transition-state theory on r2SCAN+rVV10 run on amorphous HfO2 with 6.7×10¹⁴ OH/cm², reaction O-H* + Hf(NMe2)4 → O-Hf(NMe2)3* + HNMe2 (Hf(NMe2)4 = tetrakis(dimethylamido)hafnium) at a full inhibitor layer of CF3C2H4SH (bound by CF3C2H4SH + OH* → C3H4SF3* + H2O; 3.3 per nm²), cell footprint 1.19 nm², gas pressure set to 10 Pa (remark: not checked against measurements; an unconfirmed saddle; one patch of a glass that a learned potential made; with estimated vibrations) finished: Arrhenius E_a of the reaction from the adsorbed state at 250 °C = 0.56 eV, log10 of the pre-exponential factor for the reaction from the adsorbed state in s⁻¹ at 250 °C = 7.2, log10 k_fwd (k_fwd in s⁻¹, adsorbed reactant) at 250 °C = 1.7, log10 of the backward rate constant (s⁻¹) at 250 °C = 10.7, decadic logarithm of the reaction probability per incident molecule at 250 °C = -10.7
transition-state theory on HSE06-D3(BJ)//r2SCAN+rVV10 run on amorphous SiO2 with 4.1 OH per nm², reaction [C6H5O]* + MoCl5 → Cl* + [C6H5O]MoCl4 at a full inhibitor layer of phenol (bound by phenol + OH* → C6H5O* + H2O; 4.1 per nm²), 1.45 nm² cell, gas at 10 Pa (remark: not checked against measurements; one patch of a glass that a learned potential made; the slab has a lower form; with estimated vibrations) finished: Arrhenius E_a of the reaction from the adsorbed state at 400 °C = 2.83 eV, log10 k_fwd (k_fwd in s⁻¹, adsorbed reactant) at 400 °C = -9.0, log10 of the backward rate constant (s⁻¹) at 400 °C = -2.0, decadic logarithm of the reaction probability per incident molecule at 400 °C = -20.8
transition-state theory on optB88-vdW//r2SCAN+rVV10 run on bare (110) face of tungsten, reaction [C6H5N]H* + Mo(NtBu)2(NMe2)2 → [C6H5N]Mo(NtBu)2(NMe2)* + HNMe2 (Mo(NtBu)2(NMe2)2 = bis(tert-butylimido)bis(dimethylamido)molybdenum) at a full inhibitor layer of aniline (bound by aniline → C6H6N* + ½ H2; 2.7 per nm²), less one molecule per cell,, cell footprint 1.48 nm², gas pressure set to 10 Pa (remark: not checked against measurements; with estimated vibrations) finished: Arrhenius E_a of the reaction from the adsorbed state at 250 °C = 0.65 eV, log10 k_fwd (k_fwd in s⁻¹, adsorbed reactant) at 250 °C = 3.0, log10 of the backward rate constant (s⁻¹) at 250 °C = 8.5, decadic logarithm of the reaction probability per incident molecule at 250 °C = -4.7
transition-state theory on r2SCAN+rVV10 run on bare (111) face of copper, reaction [C4H9S]* + Cu(hfac)2 → hfac* + [C4H9S]Cu(hfac)* (Cu(hfac)2 = bis(hexafluoroacetylacetonato)copper) at a full inhibitor layer of butanethiol (bound by BuSH → C4H9S* + ½ H2; 6.1 per nm²), cell footprint 1.48 nm², gas pressure set to 10 Pa (remark: not checked against measurements; a higher saddle may lie on the way; a surface atom is drawn up, over an unknown barrier; an inhibitor lifts off the surface, over an unknown barrier; from a constrained structure, not a true saddle; includes a rearrangement of the surface; the top may be a constrained point on the way into the layer; with estimated vibrations) finished: Arrhenius E_a of the reaction from the adsorbed state at 250 °C = 2.90 eV, log10 of the pre-exponential factor for the reaction from the adsorbed state in s⁻¹ at 250 °C = 14.0, log10 k_fwd (k_fwd in s⁻¹, adsorbed reactant) at 250 °C = -13.9, base-10 logarithm of the per-site forward rate in s⁻¹ at 250 °C, assuming no reverse reaction = -19.7
transition-state theory on r2SCAN+rVV10 run on pristine TiN(100), reaction [C4H7O]* + HfCl4 → Cl* + [C4H7O]HfCl3* at a full inhibitor layer of butanal (bound by butanal → C4H7O* + ½ H2; 5.6 per nm²), less one molecule per cell,, cell footprint 1.78 nm², gas pressure set to 10 Pa (remark: not checked against measurements; from a constrained structure, not a true saddle; the rate leaves out the wait in a deeper state, so may be far too fast; the top may be a constrained point on the way into the layer; the top of the way in, as none of the reaction's own was located; with estimated vibrations) finished: Arrhenius E_a of the reaction from the adsorbed state at 250 °C = 0.17 eV, decadic logarithm of the reaction probability per incident molecule at 250 °C = -2.9
transition-state theory on optB88-vdW//r2SCAN+rVV10 run on bare TaN(100) (cubic, distorted), reaction [C4H9O3P]H* + HfCl4 → [C4H9O3P]HfCl3* + HCl at a full inhibitor layer of butylphosphonic acid (bound by BuPO3H2 → PC4H10O3* + ½ H2; 5.2 per nm²), less one molecule per cell,, cell footprint 1.54 nm², gas pressure set to 10 Pa (remark: not checked against measurements; from a constrained structure, not a true saddle; its electronic state is in doubt; the ideal slab's distortion is peculiar to this cell; the reference layer relaxed to a lower form; with estimated vibrations) finished: Arrhenius E_a of the reaction from the adsorbed state at 250 °C = 2.00 eV, log10 k_fwd (k_fwd in s⁻¹, adsorbed reactant) at 250 °C = -7.7, decadic logarithm of the reaction probability per incident molecule at 250 °C = -18.1
transition-state theory on rev-vdW-DF2//r2SCAN+rVV10 run on amorphous Si3N4 with 4.3 NH2 and 4.3 NH per nm², reaction CCTBA → Co2(CO)5(C6H10)* + CO (CCTBA = dicobalt hexacarbonyl tert-butylacetylene), 1.16 nm² cell, gas at 10 Pa (remark: this method missed its lab check on sticking probabilities; a lower, reacted state exists; its edge-sharing tetrahedra may be unusually reactive; one patch of a glass that a learned potential made; the adsorbed and transition states count from slightly different forms of the surface; the reference surface relaxed to a lower form; the slab has a lower form) finished: Arrhenius E_a of the reaction from the adsorbed state at 250 °C = 1.35 eV, log10 k_fwd (k_fwd in s⁻¹, adsorbed reactant) at 250 °C = 1.6